C-on-Cl defect in suspended monolayer β-ZrNCl by r2SCAN+rVV10 (remark: such values missed their lab check) → (0/-1) level relative to the valence band maximum 2.31 eV, (0/-1) level's depth below the conduction band minimum -0.12 eV, ε(0/-1) − E_vac -4.63 eV, (-1/-2) level relative to the valence band maximum 3.04 eV, (-1/-2) level's depth below the conduction band minimum -0.85 eV, ε(-1/-2) − E_vac -3.91 eV
Nb on W's site in free-standing monolayer WSSe (Janus 2H) by r2SCAN+rVV10 with spin–orbit coupling (remark: a carrier spreads over the cell; such values missed their lab check) → (0/-1) level relative to the valence band maximum 0.40 eV, (0/-1) level's depth below the conduction band minimum 1.18 eV, ε(0/-1) − E_vac -5.03 eV
alpha-quartz SiO2 [P3221], Os on Si's site, in its lowest form at each charge by r2SCAN (remark: the spin is unsure; not checked against measurements) → (+1/0) level relative to the valence band maximum 2.53 eV, d(ET − EV)/dp, +1/0 level 20 meV/GPa, pressure coefficient of EC − ε(+1/0) 73 meV/GPa
Pd_Pt defect in a free-standing 1T-PtSe2 monolayer by HSE06 (remark: such values missed their lab check) → (0/-1) level relative to the valence band maximum 1.88 eV, (0/-1) level's depth below the conduction band minimum 0.10 eV, ε(0/-1) − E_vac -4.26 eV
Hf_W–H_ad defect pair in a free-standing trigonal-prismatic (2H) WSe2 monolayer by HSE06 (remark: depends on the cell's size; the same atoms are lower as another defect; such values missed their lab check) → (+1/0) level relative to the valence band maximum -0.21 eV, (+1/0) level's depth below the conduction band minimum 2.29 eV, ε(+1/0) − E_vac -5.68 eV
wurtzite AlN, phosphorus incorporated on the aluminum sublattice, most stable geometry for each charge state by HSE06 (remark: not checked against measurements) → (0/-2) level relative to the valence band maximum 4.71 eV, d(ET − EV)/dp, 0/-2 level 24 meV/GPa, pressure coefficient of EC − ε(0/-2) 19 meV/GPa
nitrogen-on-oxygen substitutional defect in In2O3 (amorphous), O site originally coordinated by four In atoms at 2.12, 2.12, 2.18 and 2.25 Å by r2SCAN (remark: a learned potential made the glass; not checked against measurements, and a related check on crystals missed; one site in one model) → (+1/-1) level relative to the valence band maximum 0.54 eV
4H-SiC, phosphorus–fluorine defect pair (P_Si–F_i), most stable geometry for each charge state by r2SCAN (remark: the pair may not be bound; its two charges lie on unlike sites or axes; not checked against measurements) → (+2/0) level relative to the valence band maximum 0.12 eV, d(ET − EV)/dp, +2/0 level -5 meV/GPa, pressure coefficient of EC − ε(+2/0) 7 meV/GPa
single Ti adatom on a freestanding 1T-ZrSe2 monolayer by dielectric-dependent range-separated hybrid r2SCAN (remark: such values missed their lab check) → (+2/+1) level relative to the valence band maximum 0.72 eV, (+2/+1) level's depth below the conduction band minimum 1.10 eV, ε(+2/+1) − E_vac -5.78 eV, (+1/0) level relative to the valence band maximum 1.22 eV, (+1/0) level's depth below the conduction band minimum 0.60 eV, ε(+1/0) − E_vac -5.28 eV
an extra Sn atom in hydrogenated amorphous silicon nitride (SiN:H) with 20% H, mean over cells' lowest sites by r2SCAN (remark: not checked against measurements; the glass is a bond-switching model; the guest binds to a flaw of the glass in some cells; inside a band) → (+4/+2) level relative to the valence band maximum -0.42 eV
cubic Sc2O3, chromium incorporated on the scandium sublattice, at the 8a Wyckoff position with 6 O nearest neighbours, average distance 2.12 Å by G₀W₀@r2SCAN + r2SCAN relaxation energies (remark: less sure for a partly filled d or f shell; the carriers may be the host's own; a charge may not be stable; the host's gap may be too narrow; a doubtful quasiparticle; not converged with the cell's size; not checked against measurements) → (+3/+2) level relative to the valence band maximum 0.56 eV
ferroelectric LiTaO3 [R3c, rhombohedral], molybdenum incorporated on the lithium sublattice by DD-RSH-CAM (remark: less sure for a partly filled d or f shell) → (+4/+3) level relative to the valence band maximum 3.27 eV, (+4/+3) level's depth below the conduction band minimum 3.35 eV, (+3/+2) level relative to the valence band maximum 3.68 eV, (+3/+2) level's depth below the conduction band minimum 2.94 eV, (+2/+1) level relative to the valence band maximum 5.29 eV, (+2/+1) level's depth below the conduction band minimum 1.33 eV
α-GaN, technetium incorporated on the gallium sublattice, most stable geometry for each charge state by r2SCAN (remark: not checked against measurements) → (+2/+1) level relative to the valence band maximum 1.17 eV, d(ET − EV)/dp, +2/+1 level -9 meV/GPa, pressure coefficient of EC − ε(+2/+1) 44 meV/GPa
ordered Ga0.125Al0.875N [Cm, monoclinic], ruthenium interstitial, ordered alloy by G₀W₀@r2SCAN + r2SCAN relaxation energies (remark: a lower state may be missing; less sure for a partly filled d or f shell; an unsure finite-size correction; a charge may not be stable; the host's gap may be too narrow; not converged with the cell's size; not checked against measurements) → (+2/+1) level relative to the valence band maximum 3.54 eV
Pb2ZrTiO6 [R3m, rhombohedral], carbon incorporated on the oxygen sublattice, Wyckoff site 9b, coordinated by 1 Zr, 1 Ti and 1 Pb at an average distance of 2.19 Å by DD-RSH-CAM → (+4/-2) level relative to the valence band maximum 2.64 eV, (+4/-2) level's depth below the conduction band minimum 1.75 eV
ordered Hf0.5Zr0.5O2 [Pc, monoclinic], copper incorporated on the hafnium sublattice, M_tot = 1 μ_B at q = -2, M_tot = 0 μ_B at q = -3 by r2SCAN (remark: this method missed its lab check) → (-2/-3) level relative to the valence band maximum 3.08 eV, (-2/-3) level's depth below the conduction band minimum 1.38 eV
single Cl adatom on a freestanding 1T-SnSe2 monolayer by r2SCAN+rVV10 (remark: one charge is never the lowest in HSE06 (negative U); such values missed their lab check) → (+1/0) level relative to the valence band maximum 0.66 eV, (+1/0) level's depth below the conduction band minimum 0.45 eV, ε(+1/0) − E_vac -5.68 eV, (0/-1) level relative to the valence band maximum 0.94 eV, (0/-1) level's depth below the conduction band minimum 0.16 eV, ε(0/-1) − E_vac -5.39 eV
added Mg atom in a-Si3N4, averaged over cells with only the lowest-energy site of each counted by HSE06 on r2SCAN geometries (remark: not checked against measurements; a learned potential made the glass; the guest binds to a flaw of the glass in some cells; a charge between them is left out, as it didn't stay on the guest) → (+2/0) level relative to the valence band maximum 1.93 eV
one In interstitial in porous carbon-doped oxide (SiCOH) with a methyl-to-Si ratio of 2/3, averaged over cells with only the lowest-energy site of each counted by PBEsol on r2SCAN geometries (remark: not checked against measurements; the glass is a bond-switching model) → (+1/0) level relative to the valence band maximum 4.06 eV
adsorbed Sb adatom on a free-standing pentagonal PdSe2 sheet one layer thick by HSE06 (remark: such values missed their lab check) → (+1/0) level relative to the valence band maximum 0.53 eV, (+1/0) level's depth below the conduction band minimum 1.68 eV, ε(+1/0) − E_vac -5.45 eV, (0/-1) level relative to the valence band maximum 1.70 eV, (0/-1) level's depth below the conduction band minimum 0.51 eV, ε(0/-1) − E_vac -4.27 eV
ceria (CeO2) [Fm-3m, cubic], fluorine incorporated on the oxygen sublattice by DD-RSH-CAM (remark: r2SCAN misplaces the host's 4f levels; this method missed its lab check) → (+1/0) level relative to the valence band maximum 3.42 eV, (+1/0) level's depth below the conduction band minimum 1.71 eV
BN [F-43m, cubic], antisite boron on the nitrogen sublattice, most stable geometry for each charge state by r2SCAN (remark: not checked against measurements) → (-1/-2) level relative to the valence band maximum 3.29 eV, d(ET − EV)/dp, -1/-2 level 5 meV/GPa, pressure coefficient of EC − ε(-1/-2) -2 meV/GPa
diamond-cubic Ge, copper on a lattice site by DD-RSH-CAM (remark: an unsure finite-size correction; spin-orbit coupling matters here, and is left out; less sure for a partly filled d or f shell; a charge may not be stable; a less sure level; this method missed its lab check) → (-1/-2) level relative to the valence band maximum 0.50 eV, (-1/-2) level's depth below the conduction band minimum 0.21 eV; vs measured: Ge (Fd-3m): defect level above the valence band 0.32 eV (for Cu, substitutional acceptor, -/2-, Hall vs temperature), defect level below the conduction band 0.26 eV (for Cu, acceptor, substitutional, 2-/3-, Hall vs temperature)
zinc-blende GeSi [F-43m], interstitial Co by G₀W₀@r2SCAN + r2SCAN relaxation energies (remark: a lower state may be missing; less sure for a partly filled d or f shell; a charge may not be stable; a doubtful quasiparticle; not converged with the cell's size; not checked against measurements) → (0/-1) level relative to the valence band maximum 0.99 eV